First-principles data

PBEsol predicts that Si-site Al (Al<sub>Si</sub>) in CaMoSiO<sub>5</sub> in C2/c (1 in 4) has a net magnetic moment of the simulation cell (spin only) of 7 μB and a maximum local spin moment of 1.010 μB.